Simulation summary

When I4 Mn1 V1 in Imma, no. 74 is calculated with r2SCAN+rVV10, the atomic volume is 32 Å3/atom.

We ran r2SCAN+rVV10 on Na5 O16 Tb1 W4 in I4₁/a, no. 88 and found that its atomic volume is 14 Å3/atom.

When Co1 Fe3 Li4 O8 in C2, no. 5 is calculated with r2SCAN+U, the atomic volume is 11 Å3/atom.

We ran r²SCAN on double perovskite La₂NiTiO₆ and found that its atomic volume is 12 Å3/atom.

When Cu1 Hf1 P3 Sc2 in P6̄m2, no. 187 is calculated with GGA-PBE, the atomic volume is 17 Å3/atom.

We ran r²SCAN on MnCrVO4 in Imma and found that its atomic volume is 11 Å3/atom.

We ran r2SCAN+U on Sr6Ni2O9 in I4/m and found that its atomic volume is 15 Å3/atom.

We ran r²SCAN on Al1 Mg1 Y1 in F4̄3m, no. 216 and found that its atomic volume is 27 Å3/atom.

We ran r2SCAN+rVV10 on C2 F2 O6 Pb3 in C2, no. 5 and found that its atomic volume is 13 Å3/atom.

When As2 Ni2 Sb3 Sn1 in P1̄, no. 2 is calculated with r²SCAN, the atomic volume is 22 Å3/atom.

We ran r²SCAN on Pt2HgZn in P4/mmm and found that its atomic volume is 16 Å3/atom.

We ran GGA-PBE on Al1 Fe5 Si1 V1 in P4/nmm, no. 129 and found that its atomic volume is 11 Å3/atom.